α-cristobalite SiO2(101) with 4.9 single silanols per nm², reaction O-Zr(NEtMe)3* → O-ZrH(NEtMe)2* + MeN=CHMe (β-hydride elimination; following O-H* + Zr(NEtMe)4 → O-Zr(NEtMe)3* + HNEtMe; the grafted Zr is bonded to one O and one OH of the surface), 1.63 nm² cell / rev-vdW-DF2//r2SCAN+rVV10 (remark: not checked against measurements) / activation barrier 1.48 eV / reverse barrier (from the adsorbed products) 0.25 eV / overall barrier (largest rise from any state to a later one, desorption included) 2.24 eV
a-Si3N4 with coverages of 4.3 nm⁻² for F and 4.3 nm⁻² for NH, etch step (*N)3SiF + CF4(g) → (*N)2SiF2 + *N(CF3) (CF4 breaking the Si-N back bond), Si center, neighbors before reaction F (1.58 Å), N (1.73 Å), N (1.77 Å) and N (1.80 Å), scission of the 1.73 Å bond, 1.16 nm² cell / r2SCAN+rVV10 (remark: this method missed its lab check on barriers; a lower path may exist; a structure isn't fully relaxed; its edge-sharing tetrahedra may be unusually reactive; one patch of a glass that a learned potential made; one site of one small amorphous model; the surface is metastable, as it has a lower form) / activation barrier (from the adsorbed state) 3.64 eV / transition-state energy (relative to the separated reactants) 3.33 eV / reverse barrier 2.79 eV / overall barrier (largest rise from any state to a later one) 3.64 eV